r2SCAN predicts that Al3Rh5 (space group No. 65) has a net magnetic moment of 0.00 μB/atom.
r2SCAN+rVV10 gives Ga2Al4O8(O2) (space group Pnnm) a formation energy of -2.65 eV/atom.
r2SCAN gives CuNiSc4S8 (space group F-43m) a density of 3.30 g/cm³, an energy above competing phases of 81 meV/atom, a cohesive energy of 5.06 eV/atom and a states at Fermi level of 0.35 per eV per atom.
PBEsol gives CoNiSi2 (space group P21/m) a density of 6.22 g/cm³, an energy above competing phases of 40 meV/atom and a states at Fermi level of 0.33 per eV per atom.
r2SCAN gives Ni12In10SnBi3 (space group R3m) (remark: the magnetic order is undecided) a net magnetic moment of 0.00 μB/atom.
r2SCAN+rVV10 gives the (101) surface of MgCoGa4 (space group Pmma) (no spin) a surface energy of 1.29 J/m2.
r2SCAN predicts that Ni7V2 (space group No. 12) has a density of 8.75 g/cm³, an energy above competing phases of 13 meV/atom, a cohesive energy of 4.84 eV/atom and a states at Fermi level of 0.86 per eV per atom.
r2SCAN gives the (104) surface of Ta3Re4Al (space group I4/mmm) a work function of 4.30 eV.
r2SCAN predicts that V3Zr2KO12 (space group No. 167) has a bulk modulus of 89 GPa.
r2SCAN+rVV10 predicts that Na7Mg8CdOF23 (space group Pm) has a density of 3.48 g/cm³, an energy above competing phases of 30 meV/atom and a cohesive energy of 4.61 eV/atom.
RPBE predicts that the (12-31) Ni12Mg2P7 surface (space group No. 174) has an adsorption energy of C by RPBE of 2.80 eV, an adsorption energy of O by RPBE of -0.28 eV and an adsorption energy of C less that of O by RPBE of 3.08 eV.
Experimentally, TlI (Cmcm) has a band gap of 2.8 eV and a density of 7.1 g/cm³ (298 K). HSE06+D3 predicts that yellow TlI has a computed least direct gap of 2.55 eV and a density of 7.43 g/cm³.
r2SCAN gives Bi2W7Nb4Ta10Na (space group No. 123) a formation energy of -0.07 eV/atom.
r2SCAN+rVV10 predicts that the (112) BiSr4LiTe3 surface (space group No. 129) has a surface energy of 0.56 J/m2.
r2SCAN+D4 predicts that GeSi4As (space group R-3m) has a density of 3.50 g/cm³, an energy above competing phases of 64 meV/atom and a states at Fermi level of 0.13 per eV per atom.
HSE06 gives Ta2Zn2NF11 (space group No. 139) a computed least direct gap of 5.44 eV, a computed band gap with spin-orbit coupling of 5.27 eV, a density of 4.69 g/cm³ and an energy above competing phases of -1 meV/atom.